With GGA-PBEsol, we obtain for NiAu2Tl3Bi3 (space group P-62m, #189) a calculated energy gap of 0.00 eV.
With GGA-PBEsol, we obtain for Cu2Be3B (space group R-3m, #166) a calculated energy gap of 0.00 eV.
With HSE, we obtain for HgCrO4 (space group Pnma, #62) a calculated energy gap of 3.16 eV.
Calculations on K4Li4Mo3Se7 (space group Fm-3m, #225) with r²SCAN yield a calculated energy gap of 0.97 eV.
Calculations on polar orthorhombic ZrO2 with r²SCAN yield a calculated energy gap of 4.40 eV. In the lab, ZrO2 (phase not stated) shows a band gap of 5.8 eV (gate oxide).
With GW (G0W0 from r2SCAN), we obtain for Cs2Rb3Sr2Ta2O8F3 (space group P-1, #2) (start: r²SCAN) a calculated energy gap of 6.23 eV.
Calculations on LiZnGaSi3S3 (space group Pmc2_1, #26) with HSE yield a calculated energy gap of 1.11 eV.
Calculations on Gd8AgGa7O24 (space group P21/c) with HSE yield a calculated energy gap of 1.79 eV.
With r²SCAN, we obtain for Ta2C3 (space group I-43d, #220) a calculated energy gap of 0.00 eV.
With LDA, we obtain for Pd5Se4 (space group I4/m, #87) a calculated energy gap of 0.00 eV.
With HSE, we obtain for Y12RuTa3O28 (space group P2) a calculated energy gap of 2.79 eV.
With G0W0 with spin-orbit coupling, we obtain for Ba4SnAs4 (space group P4_2/nmc, #137) a calculated energy gap of 1.02 eV.